At the transition-state theory on r²SCAN+rVV10 level, a single Ru adatom on a single pseudomorphic layer of Pd on Cu(100) (remark: not checked against measurements; the adatom is metastable, as it's lower once it enters or rearranges the surface; the adatom is partly embedded, or the surface buckles under it; probably depends on the cell's size; the added element's arrangement is assumed) shows a rate per path of hopping in the easiest direction (25 °C) of 3100 s⁻¹, a rate per path of hopping in the easiest direction (100 °C) of 210000 s⁻¹, a rate per path of hopping in the easiest direction (250 °C) of 2.4e+07 s⁻¹ and a rate per path of hopping in the easiest direction (400 °C) of 3.4e+08 s⁻¹.
At the transition-state theory on r²SCAN+rVV10 level, an isolated Cu adatom on Ru(0001) with 25% Ti in the top layer (remark: not checked against measurements; the added element's arrangement is assumed) shows a rate per path of hopping in the easiest direction (25 °C) of 210000 s⁻¹, a rate per path of hopping in the easiest direction (100 °C) of 5.4e+06 s⁻¹, a rate per path of hopping in the easiest direction (250 °C) of 2.2e+08 s⁻¹ and a rate per path of hopping in the easiest direction (400 °C) of 1.7e+09 s⁻¹.